r²SCAN gives Bi at the Σ11 (332)[1-10] symmetric tilt grain boundary in bcc Mo (Mo-site substitution at the loosest site, GB area per solute 0.93 nm²) (remark: this method missed its lab check) an impurity segregation energy with respect to the substitutional position in bulk Mo (negative = attractive) of -1.41 eV.